First-principles data

We ran DFT-r2SCAN on Fe2Rh (Cmmm, No. 65) and found that its E_form is -0.20 eV/atom.
We ran DFT-HSE06 on AtFSr (P4/nmm, No. 129) and found that its calculated electronic band gap is 4.21 eV.
We ran r2SCAN+rVV10 on C6H4N6 (P2_1/c, No. 14) and found that its density of states effective mass for electrons is 6.3 m_0, its effective density of states in the conduction band at room temperature is 4e+20 cm^-3, its splitting between the lowest and second-lowest conduction bands is 0.00 eV, its effective mass (holes) is 4.6 m_0, its DOS effective mass m*_DOS (holes) is 4.7 m_0 and its effective valence band density of states (300 K) is 2.6e+20 cm^-3.
We ran r2SCAN+rVV10 on AsBa2SbZn (P2_1/m, No. 11) and found that its density of states effective mass for electrons is 0.89 m_0, its effective density of states in the conduction band at room temperature is 2.1e+19 cm^-3, its splitting between the lowest and second-lowest conduction bands is 0.00 eV, its effective mass (holes) is 0.25 m_0, its DOS effective mass m*_DOS (holes) is 0.42 m_0 and its effective valence band density of states (300 K) is 6.8e+18 cm^-3.
We ran DFT-r2SCAN on SrPd6SiAs3 (P-6m2) and found that its unscreened Drude ħω_p is 3.32 eV, its lowest unscreened intraband plasma energy over electric-field directions is 3.26 eV, its lowest-energy plasmon is 16.01 eV, its plasmonic FOM (−Re ε/Im ε) at 633 nm is 0.37, its total solar absorptance of an opaque surface is 40 % and its visible transmittance T_vis at a film thickness of 10 nm is 33 %.
When BeCl4Li2 (I-42m, No. 121) is calculated with DFT-r2SCAN, the magnitude of the Be quadrupole coupling constant is 0.013 MHz, the highest Be NQR frequency is 0.006 MHz, the main component V_zz of the EFG tensor at Cl is 8.24 ×10²¹ V/m², the quadrupole asymmetry parameter for chlorine is 0.60, the magnitude of the Cl quadrupole coupling constant is 16.3 MHz and the highest Cl NQR frequency is 8.62 MHz.
When GaSY2 (Cmcm, No. 63) is calculated with DFT-r2SCAN, the elastic tensor component C11 is 130 GPa, the elastic tensor component C12 is 45.4 GPa, the elastic tensor component C13 is 64.8 GPa, the elastic tensor component C22 is 199 GPa, the elastic tensor component C23 is 32.3 GPa and the elastic tensor component C33 is 144 GPa.
We ran r2SCAN+rVV10 on Cl6NpSe4 (P-1, No. 2) and found that its fully spin-polarised energy range at the top of the valence band is 0.89 eV and its E_CBM(opposite spin) − E_CBM is 0.02 eV.
We ran DFT-r2SCAN on FeNaSe2 (C2/c, No. 15) and found that its valence-band separation E_v1 − E_v2 within the VBM spin channel is 0.03 eV.
When BiPd12Sn3 (P4/mmm, No. 123) is calculated with DFT-r2SCAN, the Bi 6s PDOS per atom integrated over occupied states is 1.7, the centroid of the occupied Bi 6s PDOS (E_F = 0) is -11.50 eV, the Bi 6p PDOS per atom integrated over occupied states is 2.9 and the centroid of the occupied Bi 6p PDOS (E_F = 0) is -4.83 eV.
When BaGeLi2S3Te (Cm, No. 8) is calculated with r2SCAN+rVV10, the electron effective mass along a direction 5° from [100] is 0.38 m_0, the electron effective mass along b is 0.48 m_0 and the conduction-band effective mass at 5° from the normal to the (001) plane is 0.52 m_0.
When Sc4Ir2Al (R-3m) is calculated with DFT-r2SCAN, the unscreened Drude ħω_p is 3.07 eV, the lowest-energy plasmon is 13.54 eV, the total solar absorptance of an opaque surface is 51 %, the visible transmittance T_vis at a film thickness of 10 nm is 32 %, the hyperbolic bandwidth is 0.00 eV and the ⟨ε_2^inter⟩ (800–2500 nm) is 27.
When BiCTi2 (P6_3/mmc, No. 194) is calculated with DFT-r2SCAN, the main component V_zz of the EFG tensor at Bi is -62.5 ×10²¹ V/m², the quadrupole asymmetry parameter for bismuth is 0.00, the magnitude of the Bi quadrupole coupling constant is 637 MHz and the highest Bi NQR frequency is 106 MHz.
We ran DFT-r2SCAN on CFe2MgRu (P4/mmm, No. 123) and found that its ε_2^inter(0.5 eV) is 45, its ε_2^inter(0.75 eV) is 43, its ε_2^inter(1 eV) is 39, its ε_2^inter(1.25 eV) is 29, its ε_2^inter(1.5 eV) is 20 and its ε_2^inter(2 eV) is 16.
When Rb2KNpS4 (P2/m) is calculated with r2SCAN+rVV10, the electron effective mass m* is 6.10 m_0.
We ran DFT-r2SCAN on FNZr (R-3m, No. 166) and found that its elastic tensor component C11 is 312 GPa, its elastic tensor component C12 is 148 GPa, its elastic tensor component C13 is 131 GPa, its elastic tensor component C33 is 236 GPa, its elastic tensor component C44 is 102 GPa and its elastic tensor component C14 is 55.6 GPa.
We ran DFT-r2SCAN on HfW8Zr3 (R3m, No. 160) and found that its bulk elastic modulus is 225 GPa.
When IO6SrTm (P-31c, No. 163) is calculated with DFT-r2SCAN, the energy separation ΔE to the next valence band is 0.00 eV.
We ran DFT-r2SCAN on LiTa4O8 (Cm) and found that its ⟨q_Bader⟩(Li) is 0.93 e, its ⟨q_Bader⟩(Ta) is 2.34 e and its ⟨q_Bader⟩(O) is -1.29 e.
We ran DFT-r2SCAN on Mg2Au2Al3 (C2/m) and found that its hyperbolic bandwidth is 0.00 eV and its ⟨ε_2^inter⟩ (800–2500 nm) is 37.
When Ca4Ga2Zn (R-3m, No. 166) is calculated with DFT-r2SCAN, the 450 nm reflectance is 53 %, the 550 nm reflectance is 50 %, the 633 nm reflectance is 47 % and the 650 nm reflectance is 50 %.
When Cl6CsGeV (P312, No. 149) is calculated with r2SCAN+U+rVV10, the hole effective mass m_h* in the (001) plane is 2.3 m_0.
When S2Y3 (R-3c, No. 167) is calculated with DFT-r2SCAN, the plasma frequency is 1.37 eV, the Fermi velocity v_F (rms) is 1.83 ×10⁵ m/s, the ρ·λ is 53.7 ×10⁻¹⁶ Ω m², the minimum plasma frequency is 1.05 eV, the maximum plasma frequency is 1.50 eV and the ρλ product along the best axis is 47.6 ×10⁻¹⁶ Ω m².
When B4CrHf (Cmmm, No. 65) is calculated with DFT-r2SCAN, the plasma frequency is 3.03 eV, the Fermi velocity v_F (rms) is 3.64 ×10⁵ m/s, the ρ·λ is 21.6 ×10⁻¹⁶ Ω m², the minimum plasma frequency is 2.63 eV, the maximum plasma frequency is 3.32 eV and the ρλ product along the best axis is 19.7 ×10⁻¹⁶ Ω m².
We ran DFT-r2SCAN on CK3O8V (Cm, No. 8) and found that its G is 14.6 GPa, its elastic modulus is 38.0 GPa, its Poisson's ratio ν is 0.30, its theoretical density is 2.66 g/cm3, its bulk modulus (K) is 31.1 GPa and its A_U is 0.55.
We ran r2SCAN+rVV10 on Ac2Br8Pb (C2/m, No. 12) and found that its in-plane electron effective mass is 1.1 m_0, its density of states effective mass for electrons is 1.9 m_0, its effective density of states in the conduction band at room temperature is 6.6e+19 cm^-3, its splitting between the lowest and second-lowest conduction bands is 0.47 eV, its effective mass (holes) is 4.2 m_0 and its hole effective mass parallel to the layers is 3.1 m_0.
When AlGa2La2 (C2/m, No. 12) is calculated with DFT-r2SCAN, the elastic tensor component C11 is 80.6 GPa, the elastic tensor component C12 is 53.8 GPa, the elastic tensor component C13 is 23.1 GPa, the elastic tensor component C22 is 101 GPa, the elastic tensor component C23 is 35.2 GPa and the elastic tensor component C33 is 122 GPa.
We ran r2SCAN+rVV10 shifted to the HSE06 gap on C12H14N2NiO4 (C2/c, No. 15) and found that its refractive index n along [010] at λ = 589 nm is 1.65, its refractive index at 589 nm for light polarized nearly perpendicular to the ab plane is 1.72 and its n (λ = 589 nm, E at 8° to a) is 1.79.
We ran DFT-r2SCAN on SrCuZnSi2 (I-4m2) and found that its G is 62.1 GPa, its elastic modulus is 149 GPa, its Poisson's ratio ν is 0.20, its theoretical density is 5.04 g/cm3, its bulk modulus (K) is 82.4 GPa and its A_U is 0.15.
We ran r2SCAN+rVV10 on Ag2HgS2SnTe2 (C2, No. 5) and found that its electron effective mass m* is 0.09 m_0.
When CaNbAl11 (C2/m) is calculated with DFT-r2SCAN, the closest Al–Al contact distance is 2.65 angstrom, the d_NN(Nb–Al) is 2.66 angstrom and the d_NN(Ca–Al) is 3.30 angstrom.
We ran r2SCAN+rVV10 shifted to the HSE06 gap on Br5Cl12Cs2 (C2/m, No. 12) and found that its index of refraction at 589 nm for light polarized 4° from the c-axis is 1.99, its refractive index n along [010] at λ = 589 nm is 2.14 and its n(589 nm) nearly ⊥ bc is 2.28.